Q: What does B3LYP-D4/C-PCM with 12 explicit outer waters give for the uncharged aqueous species [Ga(OH)3(H2O)2] (trigonal bipyramid, spin singlet)?
A: The average gallium–hydroxide bond distance is 1.875 Å, the d_avg(Ga–OH₂) is 2.085 Å, the mean number of hydrogen bonds accepted from the solute by outer-shell water molecules is 5.5 and the average number of hydrogen bonds accepted from outer-sphere water molecules is 6.